formula  space group  functional  bulk modulus [GPa]
AuInGe2O6  R3  GGA-PBEsol  160